{"formula": "Zr₃GaC", "sg": "Cmcm", "xc": "r²SCAN", "cell volume per atom [Å³/atom]": 17.8}
{"formula": "Cu₂CdGeSe₂S₂", "sg": "C2", "xc": "r²SCAN", "cell volume per atom [Å³/atom]": 21.4}
{"formula": "SiTe", "sg": "C2/m", "xc": "r2SCAN+rVV10", "cell volume per atom [Å³/atom]": 31.1}
{"formula": "Be₈Cd₈Sn₁₆SbP₃₁", "sg": "P1", "xc": "r2SCANh", "cell volume per atom [Å³/atom]": 22.6}